Simulation summary

r2SCAN+rVV10 gives aluminum hafnium selenide (Al2HfSe5) (space group No. 156) a density ρ of 5.48 g/cm^3, a decomposition energy ΔE_d (compound minus competing phases) of 15 meV per atom, a cohesion energy of 4.65 eV atom⁻¹ and a DOS at the Fermi level of 0.03 per eV per atom.
r2SCAN+rVV10 gives NbBi2Sb (space group P1) a formation enthalpy of -0.1 eV atom⁻¹.
DFT-r2SCAN gives zinc hafnium nitride (Zn4HfN4) (space group No. 13) an average volume per atom of 12 A^3/atom.
DFT-r2SCAN predicts that the (113) surface of Mn3FeB2 (space group Fmm2) has a γ_surf of 2.4 J m⁻².